First-principles data

[ωB97X-D3(BJ)] saddle point for the gas-phase NbF5 + H → NbF4 + HF abstraction reaction, reaction path with 2S+1 = 2: Nb-F distance (breaking bond) = 2.04 Å, Nb-F Mayer bond order (breaking bond) = 0.55, H-F distance (forming bond) = 1.43 Å, H-F Mayer bond order (forming bond) = 0.27
[ωB97X-D3(BJ)] NbF5···SiCl3 pre-reaction complex for gas-phase abstraction leading to NbF4 + SiCl3F, S = 1/2: Nb-F distance (bond that the reaction breaks) = 1.88 Å, Nb-F Mayer bond order (bond that the reaction breaks) = 0.85, Si-F distance (bond that the reaction forms) = 2.84 Å, Si-F Mayer bond order (bond that the reaction forms) = 0.04
[ωB97X-D3(BJ)] gaseous NbF2Cl⁺, doublet, cation of: chlorodifluoroniobium: Nb-F distance (center to ligand) = 1.800 Å, Nb-Cl distance = 2.185 Å, Cl-Nb-F angle = 116 degrees, F-Nb-F angle = 122 degrees
[ωB97X-D3(BJ)] an intermediate of the gas-phase ligand exchange NbF5 + AlH(CH3)2 → NbHF4 + Al(CH3)2F, singlet, with both the old and the new bonds: Nb-F distance (bond that the reaction breaks) = 2.10 Å, Nb-F Mayer bond order (bond that the reaction breaks) = 0.37, Al-H distance (bond that the reaction breaks) = 1.77 Å, Al-H Mayer bond order (bond that the reaction breaks) = 0.33, Nb-H distance (bond that the reaction forms) = 1.89 Å, Nb-H Mayer bond order (bond that the reaction forms) = 0.62
[ωB97X-D3(BJ)] the reactant complex of the gas-phase protolysis NbF5 + N2H4 → Nb(NH2NH)F4 + HF, singlet: Nb-F distance (bond that the reaction breaks) = 1.88 Å, Nb-F Mayer bond order (bond that the reaction breaks) = 0.90, H-N distance (bond that the reaction breaks) = 1.02 Å, H-N Mayer bond order (bond that the reaction breaks) = 0.98, Nb-N distance (bond that the reaction forms) = 2.31 Å, Nb-N Mayer bond order (bond that the reaction forms) = 0.52
[ωB97X-D3(BJ)] gaseous NbF2Cl3⁻, doublet, anion of: trichlorodifluoroniobium: Nb-F distance (center to ligand) = 1.870 Å, shortest Nb-Cl distance (center to ligand) = 2.338 Å, longest Nb-Cl distance (center to ligand) = 2.422 Å, smallest Cl-Nb-Cl angle = 92 degrees, largest Cl-Nb-Cl angle = 175 degrees, smallest Cl-Nb-F angle = 89 degrees
[ωB97X-D3(BJ)] product complex of the vapor-phase ligand redistribution NbF5 + AlI3 → NbF4I + AlFI2, S = 0: Nb-F distance (bond that the reaction breaks) = 2.15 Å, Nb-F Mayer bond order (bond that the reaction breaks) = 0.33, Al-I distance (bond that the reaction breaks) = 5.12 Å, Al-I Mayer bond order (bond that the reaction breaks) = 0.00, Nb-I distance (bond that the reaction forms) = 2.58 Å, Nb-I Mayer bond order (bond that the reaction forms) = 1.33
[ωB97X-D3(BJ)] the product complex of the gas-phase ligand exchange NbF5 + Al(C2H5)3 → Nb(C2H5)F4 + Al(C2H5)2F, singlet: Nb-F distance (bond that the reaction breaks) = 2.14 Å, Nb-F Mayer bond order (bond that the reaction breaks) = 0.36, Al-C distance (bond that the reaction breaks) = 4.36 Å, Al-C Mayer bond order (bond that the reaction breaks) = 0.00, Nb-C distance (bond that the reaction forms) = 2.11 Å, Nb-C Mayer bond order (bond that the reaction forms) = 1.14
[ωB97X-D3(BJ)] the reactant complex of the gas-phase ligand exchange NbF5 + SiH(CH3)3 → NbHF4 + SiF(CH3)3, singlet: Nb-F distance (bond that the reaction breaks) = 1.88 Å, Nb-F Mayer bond order (bond that the reaction breaks) = 0.89, Si-H distance (bond that the reaction breaks) = 1.52 Å, Si-H Mayer bond order (bond that the reaction breaks) = 0.64, Nb-H distance (bond that the reaction forms) = 2.07 Å, Nb-H Mayer bond order (bond that the reaction forms) = 0.29
[ωB97X-D3(BJ)] gas-phase ligand-exchange reaction NbF5 + TiCl4 → NbClF4 + TiCl3F: Nb-F distance (reacting bond in the first reactant) = 1.87 Å, Nb-F Mayer bond order (reacting bond in the first reactant) = 0.93, Hirshfeld charge on the Nb in the first reactant = 1.16 e, Ti-Cl distance (reacting bond in the second reactant) = 2.16 Å, Ti-Cl Mayer bond order (reacting bond in the second reactant) = 1.20, Hirshfeld charge on the Ti in the second reactant = 0.42 e
[ωB97X-D3(BJ)] TS of the protolysis NbF5(g) + H2O2(g) → Nb(OOH)F4(g) + HF(g), singlet pathway: Nb-F distance (breaking bond) = 2.20 Å, Nb-F Mayer bond order (breaking bond) = 0.41, H-O distance (breaking bond) = 1.31 Å, H-O Mayer bond order (breaking bond) = 0.35, Nb-O distance (forming bond) = 2.09 Å, Nb-O Mayer bond order (forming bond) = 0.66
[ωB97X-D3(BJ)] gaseous NbF⁺, quartet, cation of: niobium monofluoride: Nb-F distance = 1.810 Å
[ωB97X-D3(BJ)] transition state for the gas-phase ligand-exchange reaction NbF5 + Al(CH3)3 → Nb(CH3)F4 + Al(CH3)2F, step 2 of the 2-step path with 2S+1 = 1: Nb-F distance (bond that the reaction breaks) = 2.26 Å, Nb-F Mayer bond order (bond that the reaction breaks) = 0.25, Al-C distance (bond that the reaction breaks) = 2.96 Å, Al-C Mayer bond order (bond that the reaction breaks) = 0.06, Nb-C distance (bond that the reaction forms) = 2.18 Å, Nb-C Mayer bond order (bond that the reaction forms) = 1.07
[ωB97X-D3(BJ)] gas-phase complex formed between NbF5 and CH3CH(CH3)OH before protolysis releases HF and leaves Nb(CH3CH(CH3)O)F4, S = 0: Nb-F distance (bond that the reaction breaks) = 1.88 Å, Nb-F Mayer bond order (bond that the reaction breaks) = 0.88, H-O distance (bond that the reaction breaks) = 0.97 Å, H-O Mayer bond order (bond that the reaction breaks) = 0.94, Nb-O distance (bond that the reaction forms) = 2.24 Å, Nb-O Mayer bond order (bond that the reaction forms) = 0.29
[ωB97X-D3(BJ)] gaseous NbF2Cl, name: chlorodifluoroniobium: Nb-F distance (center to ligand) = 1.861 Å, Nb-Cl distance = 2.305 Å, Cl-Nb-F angle = 113 degrees, F-Nb-F angle = 134 degrees
[ωB97X-D3(BJ)] the transition state of the gas-phase protolysis NbF5 + N2H4 → Nb(NH2NH)F4 + HF, singlet path: Nb-F distance (breaking bond) = 2.46 Å, Nb-F Mayer bond order (breaking bond) = 0.28, H-N distance (breaking bond) = 1.47 Å, H-N Mayer bond order (breaking bond) = 0.22, Nb-N distance (forming bond) = 2.12 Å, Nb-N Mayer bond order (forming bond) = 1.18
[ωB97X-D3(BJ)] gas-phase adduct of NbF5 with HCOOH preceding protonolysis to Nb(HCOO)F4 and HF, S = 0: Nb-F distance (bond that the reaction breaks) = 1.94 Å, Nb-F Mayer bond order (bond that the reaction breaks) = 0.71, H-O distance (bond that the reaction breaks) = 1.00 Å, H-O Mayer bond order (bond that the reaction breaks) = 0.89, Nb-O distance (bond that the reaction forms) = 2.23 Å, Nb-O Mayer bond order (bond that the reaction forms) = 0.33
[ωB97X-D3(BJ)] the transition state of the gas-phase protolysis NbF5 + HCl → NbClF4 + HF, singlet path: Nb-F distance (breaking bond) = 2.08 Å, Nb-F Mayer bond order (breaking bond) = 0.49, H-Cl distance (breaking bond) = 1.52 Å, H-Cl Mayer bond order (breaking bond) = 0.52, Nb-Cl distance (forming bond) = 2.58 Å, Nb-Cl Mayer bond order (forming bond) = 0.59
[ωB97X-D3(BJ)] gaseous NbFCl4, name: tetrachlorofluoroniobium: Nb-F distance = 1.865 Å, shortest Nb-Cl distance (center to ligand) = 2.254 Å, longest Nb-Cl distance (center to ligand) = 2.304 Å, smallest Cl-Nb-Cl angle = 91 degrees, largest Cl-Nb-Cl angle = 120 degrees, smallest Cl-Nb-F angle = 89 degrees
[ωB97X-D3(BJ)] TS of the protolysis NbF5(g) + CH3CH(CH3)OH(g) → Nb(CH3CH(CH3)O)F4(g) + HF(g), singlet pathway: Nb-F distance (breaking bond) = 2.22 Å, Nb-F Mayer bond order (breaking bond) = 0.40, H-O distance (breaking bond) = 1.31 Å, H-O Mayer bond order (breaking bond) = 0.33, Nb-O distance (forming bond) = 2.00 Å, Nb-O Mayer bond order (forming bond) = 0.72